Calculated properties

1. wurtzite SiC, initially wurtzite: DFT (PBE) ΔE relative to P63mc 3.54 meV/atom